Simulation summary

At the LDA level, a neutral Ge vacancy defect (next to 2 Ge, 2 Mo and 2 Ti) in monoclinic TiMo₃Ge₇Si (space group Pm, monoclinic) (supercell size: 24 atoms, reference: pure elements) shows an E_form of 2.9 eV.